Computed values

Within B2GP-PLYP-D3(BJ)//ωB97X-D3(BJ), gaseous SiF4(py) (name: tetrafluoro(pyridine)silicon) (remark: not checked against measurements) is found to have a vertical IP of 10.72 eV, an adiabatic ionization energy (cation is a weakly bound complex of fragments) of 9.36 eV, an electron affinity at the fixed neutral geometry of 0.19 eV, an adiabatic EA of 0.84 eV and a vertical detachment energy (VDE) of the anion of 1.62 eV.
the coincidence interface of Al-terminated θ-CuAl2(001) with TiN(001) (matched at 1:4 surface cells, rotated by 0°, TiN strained by 0.3% and 0.3%) was studied in DFT-r2SCAN (remark: an idealized interface), where its d_min(Al-N) across the interface equals 1.96 Å, its d_min(Al-Ti) across the interface equals 2.92 Å, its d_min(Cu-N) across the interface equals 3.82 Å and its d_min(Cu-Ti) across the interface equals 3.28 Å.
interstitial H near the interface of SiO2 on the polar faces of 4H-SiC (1.5 Å into the amorphous SiO2 from interface 2, the C face, (000-1), of 4H-SiC against SiO2, bonded to 2 O at charge +1, bonded to 1 O at charge -1) was studied in HISS (remark: one site in one model; a metastable level in HSE06; includes a wider rearrangement of the stack; the H stays a proton, with its electrons on the stack's own atoms; not converged with the cell's size; its depth differs with its charge; the same calculation in HSE06 missed its lab check), where its ε(0/-1) − E_VBM, 4H-SiC equals 1.85 eV.
Within LAK on r²SCAN geometries, SiGe:N (F-43m, N_N = 3.7×10²⁰ cm⁻³, 1.56% of Ge sites) (ordered alloy, periodic array of neutral dopants, at the undoped r2SCAN lattice, site symmetry 3m, no spin-orbit coupling) (remark: not checked against measurements; the conduction band edge is ill-defined) is found to have a doping-induced shift of the lowest level of the split conduction band edge (minority spin) of -0.167 eV, a spectral weight of the lowest level of the split conduction band edge (minority spin) of 31 %, a shift of the second-lowest minority-spin CBM-derived level upon doping of 0.065 eV, a spectral weight of the second-lowest CBM-derived level (minority spin) of 39 %, a shift on doping of the third-lowest level into which the conduction band edge splits (minority spin) of 0.125 eV and a spectral weight of the third-lowest level into which the conduction band edge splits (minority spin) of 26 %.
The reaction [C7H18NO2Si]* + Ru(tmm)(CO)3 → [C7H18NO2Si]Ru(tmm)(CO)2* + CO (Ru(tmm)(CO)3 = tricarbonyl(trimethylenemethane)ruthenium) at a full inhibitor layer of (3-aminopropyl)triethoxysilane (bound by APTES + H* → SiC7H18NO2* + C2H6O; 1.4 per nm²), less one molecule per cell, on amorphous SiO2 with 4.1 OH/nm² (1.45 nm² cell) was studied in rev-vdW-DF2//r²SCAN+rVV10 (remark: not checked against measurements; an unconfirmed saddle; one patch of a glass that a learned potential made; the slab has a lower form), where its transition-state energy referenced to the reactants at infinite separation equals 1.63 eV and its energy barrier with respect to the adsorbed state equals 2.34 eV.
Within PBEsol + non-self-consistent spin-orbit coupling on rescaled r²SCAN geometries, a free-standing 0.67 nm thick (111) film of Ir in Fm-3m (3 atomic layers, with 7.8 O atoms/nm² adsorbed in an ordered layer on the top face) (remark: functionals differ widely on its moments) is found to have a DOS at EF per conductor atom of 1.36 states/(eV atom).
a lone Ru adatom on 3% biaxially compressed Cu(110) was studied in DFT-PBEsol (remark: the same calculation in r2SCAN+rVV10 missed its lab check on metal adatoms; the adatom is metastable, as it's lower once it enters or rearranges the surface), where its adatom adsorption energy, E_ads = E(slab+atom) − E(slab) − E(atom) equals -5.157 eV.
Within DFT-r2SCAN, N_O-Cl_O in beta-Ga2O3 in C2/m (in its lowest form at each charge) (remark: not checked against measurements) is found to have a V_rel (q = 0) of 12.6 Å3, a strain derivative of the formation energy in charge state 0 under tensile biaxial strain in the (001) plane of -161 meV/% and a dE_f/dε (uniaxial stress ∥ [100], tensile ε > 0, q = 0) of -42 meV/%.
Within RPBE + transition-state theory with a kT/h prefactor, an O vacancy near the interface of amorphous HfO2 on amorphous Al2O3 (5.0 Å into the amorphous Al2O3 from interface 1, total charge 0, reaction: the O vacancy + H2 → 2 H on its cations) (remark: one path at one site in one model; may include a change elsewhere in the stack; not checked against measurements) is found to have a common logarithm of the forward rate coefficient in s⁻¹, with zero-point correction, at 125 °C of 3.9, a common logarithm of the forward rate coefficient in s⁻¹, with zero-point correction, at 400 °C of 7.8, a log10 of the ZPE-corrected reverse rate constant in s⁻¹ at 125 °C of -32.8 and a log10 of the ZPE-corrected reverse rate constant in s⁻¹ at 400 °C of -13.9.
A surface Mo atom (bonded to O and 10 Mo, and to O of the adsorbate; 1.1 Å below the adsorbate-free surface's top heavy atom) beside the adsorbed product of the step H2O → OH* + H* (H2O dissociates at a bond to H) on Mo(110)-(2×1) with 0.5 ML of O in threefold hollow sites (coverage 0.89 per nm²) was studied in PBEsol ΔSCF on r²SCAN+rVV10 geometries (remark: the product may have lower forms), where its Mo 3d5/2 core-level binding energy relative to EF (calibrated against one experimental peak) equals 228.12 eV and its ΔBE(Mo 3d5/2) vs. the substrate peak equals 0.22 eV.
the reaction CCl2BrI(g) + e⁻ → CCl2Br⁺(g) + I⁻(g) + e⁻ was studied in CCSD(T)//ωB97X-D3(BJ) (remark: not checked against measurements), where its Eth (thermochemical, 0 K) equals 6.68 eV.
Within DFT-r2SCAN, migration of the Ag interstitial in o-HfO2 in Pca21 (path: the lowest for long-range travel along one line, charge 0) (remark: a rival form or path lies close; the supercell may bias an open shell's anisotropy; not checked against measurements) is found to have a lowest eigenvalue of the saddle-point elastic dipole tensor relative to the orientation-averaged ground state (positive for lattice expansion) of -4.4 eV, an intermediate principal value of the saddle-point elastic dipole tensor relative to the orientation-averaged ground state (positive = expansive) of 8.1 eV and a highest principal value of the activation elastic dipole tensor (saddle point minus orientation-averaged ground state, positive for expansion) of 8.7 eV.
Within DFT-HSE06, the tetragonal P42/nmc phase of Hf0.5Zr0.5O2 with La (3.12% of cation sites) and Ga (3.12% of cation sites), charge-balanced by vacancies on 1.56% of the O sublattice (stress-free, one quasi-random Hf15Zr15LaGaO63 cell) (remark: not checked against measurements; the tetragonal cell is distorted, and is tetragonal only on average; the cell is held, and may deform if free) is found to have a mean high-frequency relative permittivity of 4.51.
Within DFT-r2SCAN, a substrate-free layer, 1.98 nm thick, parallel to the (110) plane of Cu-Al compound CuAl2 in I4/mcm (19 atomic layers, both faces Al-terminated and cut 0.77 Å above the next Cu layer) is found to have a Fermi-level DOS per atom of 0.365 states/(eV atom).
Within harmonic transition-state theory on optB88-vdW//rev-vdW-DF2, the reaction Rh(CH2CHCH2)3* + O* → Rh(CH2CHCH2)2* + CH2CHCH2O* on Rh(111) precovered with 10.2 O per nm² (1.57 nm² cell) (remark: the same calculation in rev-vdW-DF2 missed its lab check on clean surfaces' barriers; only an estimate, as no saddle converged; may be too fast, as any rise to the separated fragments isn't counted) is found to have a log₁₀(k1/s⁻¹), forward step, per site with θ = 1 for each adsorbed reactant, T = 200 °C of 3.4, a log₁₀(k1/s⁻¹), forward step, per site with θ = 1 for each adsorbed reactant, T = 300 °C of 5.1 and a log₁₀(k1/s⁻¹), forward step, per site with θ = 1 for each adsorbed reactant, T = 400 °C of 6.4.
the reaction W(C2H5)F5* → W(C2H4)F5* + H* on W(110) was studied in harmonic transition-state theory on optB88-vdW//rev-vdW-DF2 (remark: the same calculation in rev-vdW-DF2 missed its lab check on barriers; a bond is so stretched that an adsorbate may be little more than its pieces; only an estimate, as no saddle converged; a reactant or product has no intact minimum), where its log10 kb (s⁻¹ per site, unit coverages) at 300 °C equals 3.0.